Computed values

[rSCAN] cesium sodium ytterbium chloride Cs2NaYbCl6 (space group Fm-3m, No. 225), (001) in-plane biaxial strain of +1.2% (remark: doubtful): hole effective mass (harmonic mean over directions) = 1.937 mₑ
[r2SCAN] Ag2AlBO4 (space group I-4, No. 82): formation enthalpy = -1.9 eV per atom